DFT results

DFT-r2SCAN run on Si-for-Ti substitution at the (101) twin boundary of C54-TiSi2, 1.24 at./nm² of solute, a < b < c (remark: not checked against measurements) finished: E_seg at the most stable site vs. the same site type in bulk TiSi2 (negative if bound) = -0.54 eV